DFT results

Q: What does PBEsol give for Ti3Bi (I4/mcm) (remark: without LO-TO splitting)?
A: The highest optical phonon frequency at Γ is 322 cm-1.

Task: estimate the PET-MAD-S 1.6 (machine-learned potential) result for Cu4SnGeTe6 (Cm).
Answer: atomic volume 27.8 Å³ per atom

Q: What does DD-r2SCANH give for the point defect P(Al) in chalcopyrite AgAlSe₂ (substitution level 1/8)?
A: The calculated largest spacing between adjacent energy levels near the Fermi level is 1.818 eV and the calculated gap between the highest occupied and lowest unoccupied levels is 1.818 eV.
Measurements on undoped AgAlSe2 (chalcopyrite, I-42d) find a band gap of 2.55 eV.

Q: What does HISS give for the (112̄0) surface of rhombohedral ordered Hg₀.₇₅Zn₀.₂₅Te (R3m, no. 160) (thickness t = 9.1 Å)?
A: The electron affinity (EA) is 3.90 eV.

Q: What does LDA give for a 2D slab of trigonal Sn₃S₅Se (P31m, no. 157) (2-layer)?
A: The energy of cleavage is 0.22 J/m2.

Task: estimate the LDA result for Ga2S3 (I41md) (remark: doubtful: it includes the strain energy of another functional's geometry).
Answer: heat of formation -0.75 eV/atom
Measurements on Ga2S3 (Cc) find a formation enthalpy of -516.3 kJ/mol (298 K).

Q: What does HSE06 give for the point defect V(Al)× in cubic MgIrRhAl (F4̄3m, no. 216) (32-atom host supercell, chemical potentials taken from the elemental phases) (remark: doubtful: it includes the strain energy of another functional's geometry)?
A: The energy of formation is 5.96 eV.

Q: What does PET-MAD-S 1.6 (machine-learned potential) give for rhombohedral KRbPt₂F₁₂ (R3̄m, no. 166)?
A: The atomic volume is 15.5 Å³ per atom.

Task: estimate the r2SCAN+D3(BJ) result for BaCu2SnS4 (P3121).
Answer: heat of formation -1.03 eV/atom

Q: What does GAM give for tetragonal V₁₀MnCuSi₄ (I4̄2m, no. 121) (remark: doubtful: it includes the strain energy of another functional's geometry)?
A: The heat of formation is -0.67 eV/atom.

Task: estimate the HISS result for the point defect Cl(S) in WC-type HfS (P6̄m2, no. 187) (substitution level 1/18).
Answer: density of states N(E) averaged over approximately EF ± 0.4 eV 0.210 states/eV per atom

Task: estimate the PBEsol result for a vanadium-on-tellurium substitution in monoclinic TeO₂ (C2/c, no. 15) (substitution level 1/8).
Answer: total spin magnetic moment of the cell 1 μ_B and largest local magnetic moment (spin contribution) 1.038 μ_B

Task: estimate the PET-MAD-S 1.6 (machine-learned potential) result for the (101) surface of tetragonal Sr₄Ca₃ (I4/mmm, no. 139) (thickness t = 9.1 Å).
Answer: γ_surf 0.47 J/m2

Task: estimate the HSE06 result for the (001) surface of EuH2 (Pnma) (6.9 Å film) (remark: doubtful: it includes the strain energy of another functional's geometry).
Answer: γ_surf 0.70 J/m2

Task: estimate the r2SCAN result for hexagonal Sc₃IrRh₂Sn₃ (P6̄2m, no. 189).
Answer: heat of formation -0.88 eV/atom

Q: What does HISS give for the (010) surface of K2Cd3SnP4 (Cm) (4.3 Å film)?
A: The calculated band-gap energy is 1.75 eV.

Task: estimate the r2SCAN result for orthorhombic Pt₅AgZn₆ (Cmmm, no. 65).
Answer: atomic volume 14.3 Å³ per atom

Task: estimate the optB88-vdW result for the point defect V(Ca)× in monoclinic CaPd₂P₂ (P2/m, no. 10) (30-atom host supercell, chemical potentials taken from the elemental phases) (remark: doubtful: it includes the strain energy of another functional's geometry).
Answer: energy of formation 3.46 eV

Q: What does vdW-DF-cx give for trigonal ordered Rb₀.₅K₂.₅P (P3m1, no. 156) (remark: doubtful: it includes the strain energy of another functional's geometry)?
A: The heat of formation is -0.35 eV/atom.

Q: What does AM05 give for the (100) surface of In2PAs (Pca21) (10.9 Å film)?
A: The electron affinity (EA) is 4.14 eV.

Task: estimate the LDA result for the (110) surface of cubic LaScGa₂ (Fm3̄m, no. 225) (thickness t = 7.5 Å).
Answer: density of states N(E) averaged over approximately EF ± 0.2 eV 1.342 states/eV per atom

Task: estimate the r2SCAN+SOC result for the (001) surface of orthorhombic SrCaInN (Cmcm, no. 63) (thickness t = 4.9 Å).
Answer: electron work function 2.64 eV

Q: What does r2SCAN give for monoclinic ordered W₀.₅Mo₄.₅Ge₃ (C2, no. 5)?
A: The cell length a is 11.03 Å, the lattice parameter b is 9.837 Å and the lattice parameter c is 4.977 Å.

Task: estimate the PBEsol result for the (100) surface of HfTiS4 (P21) (11.6 Å film).
Answer: ionization potential (IP) 6.01 eV